First-principles data

We ran r2SCAN+rVV10 on RbBa$_2$Pt [#156] and found that its magnetization M is 0.00 μ_B/atom.

We ran r2SCAN+rVV10 on Tl$_2$CuInCl$_6$ [#146] and found that its magnetization M is 0.00 μ_B/atom.

We ran optB86b-vdW on Cu$_2$GeI$_4$ [#12] and found that its magnetization M is 0.00 μ_B/atom.

When PtRhF$_5$ [#15] is calculated with DFT-r2SCAN, the magnetization M is 0.00 μ_B/atom.

We ran r2SCAN+rVV10 on Th$_2$N$_2$ICl [#99] and found that its magnetization M is 0.00 μ_B/atom.

We ran DFT-r2SCAN on ZnSc$_2$Al$_2$O$_7$ [#160] and found that its magnetization M is 0.00 μ_B/atom.

We ran rev-vdW-DF2 on Li$_2$Tl$_2$OBr$_2$ [#139] and found that its magnetization M is 0.00 μ_B/atom.

When NbSe$_2$Cl$_2$ [#12] is calculated with HSE06+D3, the magnetization M is 0.00 μ_B/atom.

When PbHfO$_3$ [#161] is calculated with DFT-r2SCAN, the magnetization M is 0.00 μ_B/atom.

We ran DFT-r2SCAN on LaCo2B2C [I4/mmm] and found that its magnetization M is 0.00 μ_B/atom.

We ran DFT-r2SCAN on akimotoite (MgSiO$_3$) [#148] and found that its magnetization M is 0.00 μ_B/atom.

We ran DFT-r2SCAN on CsMoO$_3$(OH) [#14] and found that its magnetization M is 0.00 μ_B/atom.

When Rb$_2$Pt$_3$Tl$_5$ [#191] is calculated with DFT-r2SCAN, the magnetization M is 0.00 μ_B/atom.

When Y2PdZn [Fm-3m] is calculated with DFT-PBEsol, the magnetization M is 0.00 μ_B/atom.

We ran DFT-r2SCAN on K$_3$SbO$_4$ [#13] and found that its magnetization M is 0.00 μ_B/atom.

When TbRhP [P-6m2] is calculated with DFT-r2SCAN (remark: 4f moments left out), the magnetization M is 0.00 μ_B/atom.

When Mn$_3$Fe$_6$Ga$_3$Ge$_2$ [#38] is calculated with DFT-r2SCAN (remark: the magnetic order is undecided), the magnetization M is 1.30 μ_B/atom.

We ran DFT-r2SCAN on YNi$_4$Sn$_2$ [#136] (remark: the magnetic order is undecided) and found that its magnetization M is 0.13 μ_B/atom.

When YbRh [#221] is calculated with r2SCAN+rVV10, the magnetization M is 0.29 μ_B/atom.

When K$_2$Tl$_{10}$U$_3$O$_{15}$ [#8] is calculated with DFT-PBEsol, the magnetization M is 0.00 μ_B/atom.

We ran DFT-r2SCAN on Pd2GaAl [P21] and found that its magnetization M is 0.00 μ_B/atom.

When NiTiNbSe$_6$ [#156] is calculated with r2SCAN+rVV10 (remark: the magnetic order is undecided), the magnetization M is 0.01 μ_B/atom.

We ran DFT-PBE on LaGa$_2$ [#129] and found that its magnetization M is 0.00 μ_B/atom.

We ran DFT-r2SCAN on NiRh$_2$Sb$_3$Te$_3$ [#19] (remark: the magnetic order is undecided) and found that its magnetization M is 0.00 μ_B/atom.